With RPBE ΔSCF on r²SCAN+rVV10 geometries, we obtain for a surface Mo atom (bonded to 10 Mo, and to 2 Cl and P of the adsorbate; 0.3 Å above the adsorbate-free surface's top heavy atom) beside reacted PCl3 (split into P (on Mo) and 3 × Cl (on Mo)) on bare Mo(110) (coverage 0.89 per nm²) (remark: its lab check passed, but had no case like this; other products may be lower) a binding energy of the Mo 3d5/2 photoemission line (zero at the Fermi level, calibrated using one measured line) of 227.97 eV and a Mo 3d5/2 BE shift from the substrate signal of 0.08 eV.